DFT results

At the MS-PBEl level, a substitutional antimony impurity at the tellurium site (Sb(Te)) in Cd₄Se₃Te (No. 38) (1/4 substitution) (remark: doubtful: it includes the strain energy of another functional's geometry) shows a substitution energy E_sub of 1.68 eV.

According to DFT-PBEsol, a substitutional iron impurity at the iridium site (Fe(Ir)) in intermetallic Ir₂Co₃ (No. 139) (1/10 substitution) has a substitution energy E_sub of -0.20 eV.